{"formula": "monoclinic Ba2Ru2P2N", "sg": "C2/m", "xc": "r2SCAN", "maximum ρλ over the transport axes [×10⁻¹⁶ Ω m²]": 62.4}
{"formula": "monoclinic La3NiC4", "sg": "C2/m", "xc": "r2SCAN", "width of the hyperbolic frequency range [eV]": 0.00, "mean ε2 over 800–2500 nm (interband only, no Drude term)": 31}